Simulation summary

Crystal & Symmetry & System & Method & Lattice strain perpendicular to the (0001) planes [%] \\
\hline
ZnSiN$_2$ & R3m & ε$_{biax}$ = +1.5% in the (0001) plane & PBE+D3(BJ) & -0.735 \\
calcite-type MgCO$_3$ & - & ε$_{biax}$ = -0.5% in the (0001) plane & PBEsol & 0.415 \\